We ran PET-OMat-S (machine-learned potential) on a Ta substitutional on Ti (Ta_{Ti}) (next to 6 Ge) in Ti3SiGe2 (P63/mmc) (1 in 18) and found that its energy of substitution is 0.79 eV.